DFT results

formula  space group  case  functional  remark  result  observed
hexagonal Cu6AuSn  P-6m2, no. 187  -  r2SCAN  -  crystal density 10.73 g/cm^3; avg. NN distance rNN 2.589 Å; unit-cell parameter a 5.355 Å; length of lattice vector c 4.342 Å; average distance from the Au site to its 12 nearest neighbors 2.690 Å  -
C12H24P2Te2  P-1  -  r2SCAN+D3(BJ)  doubtful: the cells may differ in a second way, such as a distortion that only some of them made, so their differences needn't come from the stated change  crystal density 2.016 g/cm^3  -
Fe3Sn  Pm-3n  -  r2SCAN  -  crystal density 8.397 g/cm^3; avg. NN distance rNN 2.490 Å; unit-cell parameter a 4.838 Å; average distance from the Fe site to its 14 nearest neighbors 2.811 Å  -
trigonal Hf2V2SSe7  P3m1, no. 156  -  r2SCAN+D3(BJ)  -  crystal density 6.454 g/cm^3; avg. NN distance rNN 2.572 Å; unit-cell parameter a 3.497 Å; length of lattice vector c 25.35 Å; average distance from the Hf site to its 6 nearest neighbors 2.639 Å  -
monoclinic C6N6S3  P2_1/m, no. 11  -  rVV10  -  crystal density 1.728 g/cm^3; avg. NN distance rNN 1.364 Å; unit-cell parameter a 7.690 Å; lattice parameter b 6.032 Å; length of lattice vector c 10.46 Å; lattice angle β of the conventional cell 92.03 degrees  -
tetragonal HfRu6Sn  P4/mmm, no. 123  -  PBEsol  -  crystal density 12.62 g/cm^3; avg. NN distance rNN 2.747 Å; unit-cell parameter a 3.885 Å; length of lattice vector c 7.874 Å; average distance from the Ru site to its 12 nearest neighbors 2.760 Å  -
MnFe3  P-6m2  -  PBEsol  -  crystal density 9.318 g/cm^3; avg. NN distance rNN 2.384 Å; unit-cell parameter a 2.436 Å; length of lattice vector c 7.715 Å; shortest interatomic distance involving Fe 2.381 Å  -
cubic Cu3IrGa8  Pm-3m, no. 221  -  r2SCAN  -  crystal density 8.062 g/cm^3; avg. NN distance rNN 2.498 Å; unit-cell parameter a 5.786 Å; average distance from the Ga site to its 4 nearest neighbors 2.506 Å  -
trigonal In2Al4N3Sb3  P3m1, no. 156  -  r2SCAN  -  crystal density 5.426 g/cm^3; avg. NN distance rNN 2.295 Å; unit-cell parameter a 3.216 Å; length of lattice vector c 25.45 Å; Sb-site bond distance averaged over the first neighbor shell 3.062 Å  -
rocksalt CdTe  -  uniaxially strained by +1.6% along [001]  r2SCAN  -  crystal density 7.023 g/cm^3; avg. NN distance rNN 3.030 Å; minimum distance from Te to its nearest neighbors 3.030 Å; distance from tellurium to the furthest atom in its first coordination sphere 3.091 Å; mean transverse strain ε_trans -0.408 %  unstrained CdTe (cubic, F-43m): density = 5.86 g/cm³
Mn3Ag2  I4/mmm  -  r2SCAN  -  crystal density 7.774 g/cm^3; avg. NN distance rNN 2.810 Å; unit-cell parameter a 2.819 Å; length of lattice vector c 20.46 Å; average distance from the Mn site to its 8 nearest neighbors 2.809 Å  -
InAl2As3  Cm  Cm order  HSE06  -  crystal density 4.436 g/cm^3; avg. NN distance rNN 2.478 Å; unit-cell parameter a 7.117 Å; lattice parameter b 12.33 Å; length of lattice vector c 7.120 Å; lattice angle β of the conventional cell 109.4 degrees  -
tetragonal BaRu2BiP  I4mm, no. 107  -  r2SCAN  -  crystal density 8.277 g/cm^3; avg. NN distance rNN 2.610 Å; unit-cell parameter a 4.158 Å; length of lattice vector c 13.45 Å; average distance from the Bi site to its 4 nearest neighbors 2.680 Å  -
Nb2Ta3Mo4  P-3m1  -  r2SCAN  -  crystal density 12.22 g/cm^3; avg. NN distance rNN 2.737 Å; unit-cell parameter a 4.561 Å; length of lattice vector c 8.389 Å; Ta-site bond distance averaged over the first neighbor shell 2.946 Å  -
rhombohedral Ti4CrN5  R-3m, no. 166  -  r2SCAN  -  crystal density 5.530 g/cm^3; avg. NN distance rNN 2.103 Å; unit-cell parameter a 2.993 Å; length of lattice vector c 36.39 Å; average distance from the Ti site to its 6 nearest neighbors 2.118 Å  -
hexagonal VGa2  P6_222, no. 180  -  r2SCAN  -  crystal density 7.111 g/cm^3; avg. NN distance rNN 2.562 Å; unit-cell parameter a 4.863 Å; length of lattice vector c 6.512 Å; average distance from the Ga site to its 10 nearest neighbors 2.725 Å  -
cubic MoPd3  Pm-3m, no. 221  -  PBEsol  -  crystal density 11.70 g/cm^3; avg. NN distance rNN 2.752 Å; unit-cell parameter a 3.891 Å; average distance from the Mo site to its 12 nearest neighbors 2.752 Å  -
triclinic Al3GaN3P  P1, no. 1  -  r2SCAN  -  crystal density 3.670 g/cm^3; avg. NN distance rNN 1.960 Å; unit-cell parameter a 6.260 Å; lattice parameter b 6.263 Å; length of lattice vector c 6.648 Å  -
trigonal MoW2Se3Te3  P3m1, no. 156  -  r2SCAN+rVV10  -  crystal density 8.558 g/cm^3; avg. NN distance rNN 2.631 Å; unit-cell parameter a 3.421 Å; length of lattice vector c 20.73 Å; average distance from the W site to its 6 nearest neighbors 2.602 Å  -
trigonal RbLiWO4  P31c, no. 159  -  HSE06  -  crystal density 4.301 g/cm^3; avg. NN distance rNN 1.964 Å; unit-cell parameter a 5.608 Å; length of lattice vector c 9.647 Å; average distance from the W site to its 4 nearest neighbors 1.779 Å  -
monoclinic C4H3ClN2  P2_1/c, no. 14  -  rVV10  -  crystal density 1.670 g/cm^3; avg. NN distance rNN 1.238 Å; unit-cell parameter a 6.039 Å; lattice parameter b 11.96 Å; length of lattice vector c 6.989 Å; lattice angle β of the conventional cell 115.5 degrees  -
CuSn3O4  P4mm  -  rev-vdW-DF2  -  crystal density 5.991 g/cm^3; avg. NN distance rNN 2.136 Å; unit-cell parameter a 3.844 Å; length of lattice vector c 9.073 Å; average distance from the Cu site to its 4 nearest neighbors 1.954 Å  -
monoclinic Re2MoTe6  C2/m, no. 12  -  r2SCAN+rVV10  -  crystal density 9.053 g/cm^3; avg. NN distance rNN 2.658 Å; unit-cell parameter a 17.49 Å; lattice parameter b 3.462 Å; length of lattice vector c 8.168 Å; lattice angle β of the conventional cell 113.8 degrees  -
Au5Pt  P-62m  -  r2SCAN  -  crystal density 19.04 g/cm^3; avg. NN distance rNN 2.841 Å; unit-cell parameter a 4.960 Å; length of lattice vector c 4.828 Å; average distance from the Au site to its 12 nearest neighbors 2.897 Å  -
FeZnGe2O6  R3  -  r2SCAN  -  crystal density 6.012 g/cm^3; avg. NN distance rNN 1.905 Å; unit-cell parameter a 4.983 Å; length of lattice vector c 13.96 Å; average distance from the Ge site to its 6 nearest neighbors 1.910 Å  -
HfVRuNi  P4mm  -  PBEsol  -  crystal density 11.35 g/cm^3; avg. NN distance rNN 2.573 Å; unit-cell parameter a 2.996 Å; length of lattice vector c 6.348 Å; average distance from the V site to its 8 nearest neighbors 2.512 Å  -
orthorhombic Ag2Al  Pnma, no. 62  -  r2SCAN  -  crystal density 8.171 g/cm^3; avg. NN distance rNN 2.776 Å; unit-cell parameter a 5.678 Å; lattice parameter b 4.090 Å; length of lattice vector c 8.496 Å; average distance from the Ag site to its 13 nearest neighbors 2.932 Å  Ag2Al (Mg type (hP2), P63/mmc): density = 8.12 g/cm³
monoclinic Sn3As2Se3Te3  C2/m, no. 12  -  r2SCAN  -  crystal density 6.082 g/cm^3; avg. NN distance rNN 2.783 Å; unit-cell parameter a 13.26 Å; lattice parameter b 5.994 Å; length of lattice vector c 8.202 Å; lattice angle β of the conventional cell 109.4 degrees  -
CrTi2HfN4  R3m  -  PBEsol  -  crystal density 8.258 g/cm^3; avg. NN distance rNN 2.109 Å; unit-cell parameter a 3.043 Å; length of lattice vector c 28.75 Å; average distance from the Hf site to its 6 nearest neighbors 2.187 Å  -
CIN  Pmmn  -  HSE06+D3  -  crystal density 2.925 g/cm^3; avg. NN distance rNN 1.438 Å; unit-cell parameter a 4.517 Å; lattice parameter b 6.540 Å; length of lattice vector c 5.877 Å; I-site bond distance averaged over the first neighbor shell 2.000 Å  -
orthorhombic CaFeOS  Cmc2_1, no. 36  -  HSE06  -  crystal density 3.330 g/cm^3; avg. NN distance rNN 2.149 Å; unit-cell parameter a 3.775 Å; lattice parameter b 5.773 Å; length of lattice vector c 6.853 Å; lattice angle β of the conventional cell 106.0 degrees  -
K2RuF6  P-3m1  -  PBEsol  -  crystal density 3.676 g/cm^3; avg. NN distance rNN 2.123 Å; unit-cell parameter a 5.740 Å; length of lattice vector c 4.642 Å; average distance from the K site to its 12 nearest neighbors 2.883 Å  -